Computed values

| formula | space group | case | theory | remark | energy of substitution [eV] |
|---|---|---|---|---|---|
| triclinic Ga3AlAs2P2 | P1 | cadmium on the gallium site (site 3 of 3), 1 out of 12 | GGA-PBEsol | - | 1.4 |
| willemite-II Si3N4 | - | oxygen on the nitrogen site, 1 out of 16 | WC | doubtful: it includes the strain energy of another functional's geometry | 0.9 |
| hexagonal CaNi2Si | P63/mmc | zinc on the nickel site, 1 out of 16 | GGA-PBEsol | doubtful | 0.4 |
| monoclinic SnC3O8 | C2 | germanium on the carbon site (site 2 of 2), 1 out of 6 | GGA-PBEsol | doubtful | -2.5 |
| InLiO | P4/mmm | N substituting for O, 1 in 8 | SevenNet-0 (machine-learned potential) | - | 4.1 |
| trigonal Pt2Al3 | P-3m1 | palladium on the platinum site, 1 out of 12 | PET-OMat-S (machine-learned potential) | - | 0.5 |
| R8 Ge | - | phosphorus substitutional (site 2 of 2), 1 out of 32 | GGA-PBE | doubtful: it includes the strain energy of another functional's geometry | 0.2 |
| orthorhombic ordered Mg0.5Zn0.5O | Pmn21 | iron on the zinc site, +1% biaxial strain in the (001) plane ({100} in the parent tetragonal cell), 1/8 doping | GGA-PBEsol | - | 1.5 |
| CdI2-type TiTe2 | - | antimony on the tellurium site, 1 out of 18 | PET-MAD-S 1.6 (machine-learned potential) | doubtful: it includes the strain energy of another functional's geometry | 1.2 |
| orthorhombic In2AlGaP2As2 | Fmm2 | iron on the aluminum site, 1 out of 4 | GGA-PBEsol | - | 2.1 |
| 6R-CaSi2 | - | cadmium on the calcium site, 1 out of 8 | SCAN | doubtful: it includes the strain energy of another functional's geometry | 2.3 |
| orthorhombic Pd3Ni4Ge4Si | Fmm2 | cobalt on the palladium site (site 1 of 2), 1 out of 6 | DFT-LDA | doubtful: it includes the strain energy of another functional's geometry | 1.0 |
| β-BiI | - | tellurium on the iodine site (site 1 of 2), 1 out of 12 | DFT-LDA | doubtful: it includes the strain energy of another functional's geometry | 1.2 |
| orthorhombic Li2PdP2O7 | Imma | fluorine on the oxygen site (site 2 of 3), 1 out of 14 | SevenNet-l3i5 (machine-learned potential) | - | 0.7 |
| hexagonal ordered Sn0.5Ge0.5 | P63mc | arsenic on the germanium site, 1 out of 18 | r²SCAN | doubtful | 0.2 |
| rhombohedral ZrTa4C5 | R-3m | hafnium on the zirconium site, 1 out of 4 | PET-OMAD-S (machine-learned potential) | - | -0.1 |